| Crystal | Space group | System | Method | Remark | Result |
|---|---|---|---|---|---|
| bare monoclinic HfO2(-111) | - | one impact of a neutral 25 eV Ar atom, incident along the normal, aimed at a point 0.1 Å from the middle of the widest gap between the top atoms, on a line that passes 0.30 Å from O 2.0 Å below the top and 1.78 Å from Hf 1.5 Å below the top, slab at 0 K | r2SCAN molecular dynamics | one trajectory, not a mean | peak depth of the impinging Ar relative to the slab's highest atom (negative on the vacuum side) 0.98 Å; smallest projectile–Hf internuclear distance during the collision 1.95 Å; smallest projectile–O internuclear distance during the collision 1.66 Å; energy of the most energetic O recoil in the target 3.85 eV; energy of the most energetic Hf recoil in the target 2.63 eV |
| the gas-phase reaction GaH2(iPr) → GaH + C3H8 | - | - | ωB97M-V//PBE0-D3(BJ) | not checked against measurements | ΔH^‡(298 K), single step 231.4 kJ/mol; Gibbs free energy of activation at 298 K and 1 bar (one step) 234 kJ/mol; Gibbs free energy of activation at 500 K and 1 bar (one step) 235 kJ/mol; Gibbs free energy of activation at 700 K and 1 bar (one step) 236 kJ/mol |
| aqueous equilibrium [Cr(H2O)6]³⁺ + C2H4O7P2⁴⁻ ⇌ [Cr(C2H4O7P2)(H2O)4]⁻ + 2 H2O | - | ligand, in any protonation state: 1-hydroxyethane-1,1-diphosphonate | r2SCAN-D4/SMD//B3LYP-D4 with no outer waters | the same calculation in ωB97M-V/SMD missed its lab check; the method's mean absolute error on like measurements is 8.8 log units | binding constant expressed as log10 K at 25 °C 54.1 |
| sulfur atom replacing selenium in a free-standing 1T-HfSe2 monolayer | - | - | HSE06 | such sites, shapes and spins missed their lab check | net spin magnetic moment (q = 0) 0.0 Bohr magnetons; nearest-neighbour S–Hf distance in charge state 0 2.55 Å; Bader charge of S for the defect in charge state 0 -1.17 e |
| Y substituting for Hf at the 180° domain wall on (100) in ferroelectric orthorhombic (Pca2_1) HfO2 | - | with the tetragonal pattern kept and the polar layers in register, charge -1, defect at (0.5, 0, 0.5) of the non-polar parent's cell, one defect per 51 Å² of wall | HSE06 on r2SCAN+rVV10 geometries | not checked against measurements; uncorrected for its images' field, which can attract the wall | absolute difference in defect energy between the two domains 0.004 eV |
| SiGe (F-43m) with In replacing 1.56% of the Ge atoms (3.7×10²⁰ cm⁻³) | - | ordered alloy, periodic array of neutral dopants, at the undoped r2SCAN lattice, no spin-orbit coupling | TASK on r2SCAN geometries | the same calculation in HSE06 missed its lab check | optical effective mass of holes m*_opt 0.289 m_0; unscreened plasma energy ħω_p 1.32 eV |
| aqueous half-reaction [Cu(OH)(H2O)5]²⁺ + e⁻ ⇌ [Cu(OH)(H2O)5]⁺ | - | - | ωB97M-V/SMD//B3LYP-D4 with no outer waters and a literature proton hydration energy | this method missed its lab check; the method's mean absolute error on like measurements is 0.49 V; a ligand is largely a radical, so the oxidation state is only formal | standard-state reduction potential referenced to SHE 2.63 V |
| decomposition of adsorbed Al(N(CH3)2)F to adsorbed AlF and N(CH3)2 on the Al/Ir termination of IrAl(110) | - | - | rev-vdW-DF2 | this method missed its lab check | intrinsic activation energy of the surface step, from the adsorbed reactant 0.78 eV |
| wurtzite ZnO | P63mc | In on Zn's site next to a vacancy of Zn, charge +1, spin 1, about Cs symmetry, nucleus: Zn with 4 O at 1.94 to 2.00 Å, 2.0 Å from the atom with the most spin, mean of 2 alike, the lower in isotropic coupling's size of 2 such | HSE06 | - | ⁶⁷Zn quadrupolar coupling constant C_Q 16.9 MHz; η_EFG 0.37; atomic spin population (Voronoi partitioning) 0.005 electrons; atomic s spin population ρ_s (PAW sphere) -0.005 electrons; spin-up minus spin-down p occupation in the atom's PAW sphere -0.007 electrons; integrated d spin density inside the atomic PAW sphere 0.016 electrons |
| amorphous InGaZnO4 | - | O atom (bonded to 1 In and 2 Ga; 3.62 Å from the defect) at interstitial H (charge -1; as a hydroxyl; nearest metals Zn at 2.3 Å, Zn at 2.5 Å, Ga at 2.6 Å, Zn at 2.6 Å and Ga at 2.7 Å) | r²SCAN | not checked against measurements; a learned potential made the glass; metals trap two of the electrons, and in HSE06 such forms are almost never as stable as charge +1; without the cell's charged background, about 0.2 eV higher per unit of positive charge; with the core hole its sign may differ | initial-state oxygen 1s core-electron binding energy minus its mean value in the film without defects 0.38 eV; O 1s binding energy shift in the initial-state approximation, relative to the same atom without the defect -0.05 eV |
| reaction Ti(N(CH3)2)4* → Ti(N(CH3)2)3* + N(CH3)2* on Al-terminated γ-TiAl(110) | - | - | r2SCAN+rVV10//rev-vdW-DF2 | this method puts whole depositions too far uphill; the slab's lower magnetic state isn't used | reaction energy with each species adsorbed separately -1.34 eV |
| (111)-oriented CoSi2 with a bare surface ending in the atomic planes Si, Co, Si | - | surface Co atom (bonded to 2 H and 7 Si; 0.3 Å below the adsorbate-free surface's top heavy atom) beside reacted H2 (split into 2 × H (on Co and Si)), coverage 0.91 per nm² | r2SCAN+rVV10 | other products may be lower | r(Co-H) 1.57 Å; d_min(Co–Si) 2.28 Å; longest Co-Si bond distance 2.53 Å |
| the gas-phase dissociative electron attachment e⁻ + Zn(NH2) → Zn + NH2⁻ | - | - | r2SCAN-D4//ωB97X-D3(BJ) | not checked against measurements | minimum energy thermochemically required for the reaction at 0 K 0.60 eV |
| polar dissociation of an isolated WH2F3 molecule to WH2F2⁺ and F⁻ by electron impact | - | - | r2SCAN-D4//ωB97X-D3(BJ) | not checked against measurements | minimum energy thermochemically required for the reaction at 0 K 9.86 eV |
| α-quartz silica | - | C_Si–V_O, charge +1, spin 1/2, about C1 symmetry, nucleus: O with 1 C at 1.27 Å and 1 Si at 1.70 Å, 3.95 Å from the atom with the most spin | HSE06 | this charge is never the stable one | ¹⁷O HFC principal value A_ii (lowest in magnitude) -3.05 MHz; intermediate-magnitude principal value of the ¹⁷O hyperfine tensor -3.07 MHz; oxygen-17 hyperfine interaction tensor eigenvalue farthest from zero -5.64 MHz; core spin-polarisation contribution to A_iso(¹⁷O) 0.43 MHz |
| hydroxylated monoclinic ZrO2(-111), with 4.5 bridging OH per nm², carrying the product of O-H* + Ru(EtCp)2 → O-Ru(EtCp)* + EtCpH | - | H2 adsorbed, 1.33 nm² cell, gas at 10 Pa | transition-state theory on rev-vdW-DF2//r2SCAN+rVV10 | not checked against measurements; the precursor's own reaction is doubtful | lg θ_eq for molecular adsorption at 250 °C, with no reactions considered -9.9 |
| amorphous Ga2O3 | - | reaction Ga-O + H2O → Ga-OH + H-O of one molecule with one Ga-O bond, at one 1.84 Å bond picked as typical, with the attacked Ga bonded to 5 O, and the leaving O to 3 Ga at angles of 99° and 129° to the bond | r2SCAN+rVV10 | a learned potential made the glass; other bonds change too; the attacked bond doesn't fully break | zero-point vibrational energy (ZPVE) correction to the saddle-point energy relative to the free molecule and the gas-free glass 0.00 eV; ZPE correction to the reaction energy (from the gas-phase molecule and pristine glass) 0.12 eV |
| Ca+Si co-substituted AlN in the zinc blende structure (cation site fractions: Ca 12.5%, Si 12.5%) | - | stress-free, one quasi-random Al36Ca6Si6N48 cell | r2SCAN+rVV10 | - | average volume per cation 21.89 Å³ |
| the gas-phase reaction [Be(NH2)2]2 → 2 Be(NH2)2 | - | - | r2SCAN-D4//PBE0-D3(BJ) | not checked against measurements | dissociation enthalpy at 298 K 206.8 kJ/mol |
| wurtzite gallium nitride | - | In_Ga defect, charge 0, atom: N with 3 Ga at 1.93 Å and 1 In at 2.11 Å, 2.1 Å from the defect | r²SCAN | - | ground-state Bader charge of N -1.60 e; shift in the QTAIM atomic charge of N from its value in the defect-free crystal 0.01 e |
| adsorbate-free α-MoO3(010) | - | ligand transfer O* + BBr3 → O-BBr2* + Br*, which hands Br to a top Mo atom (originally bonded to 6 O), 1.29 nm² cell | rev-vdW-DF2//r2SCAN+rVV10 | not checked against measurements; a higher saddle may lie on the way; the saddle covers only a later part of the step; the slab may be too thin | transition state energy with respect to the separated reactants 0.21 eV |
| gas-phase reaction SiF3(NHtBu) → SiF3 + NHtBu | - | - | CCSD(T)//PBE0-D3(BJ) | not checked against measurements | bond dissociation enthalpy, ΔH_298 476.7 kJ/mol |
| GaEt3 adsorbed on bare NiSi(010), in the setting Pnma, whose b is the shortest axis | - | coverage 0.89 per nm², intact | rev-vdW-DF2 | may include a relaxation of the slab itself; partly dissociated, with a bond stretched by over 18%; the thin slab distorts; the surface is metastable, as it has a lower form; at best metastable, as a reacted form is lower in r2SCAN+rVV10 | shortest bond from adsorbate Ga to surface Ni 2.49 Å |
| O + W system (two neutral atoms in free space) | - | lowest electronic state found, relative to the separate atoms | scalar-relativistic Hartree-Fock | not checked against measurements; lacks spin-orbit coupling, which matters here | interatomic potential at 1.4 Å 1.096 eV; interatomic potential at 1.5 Å -1.151 eV |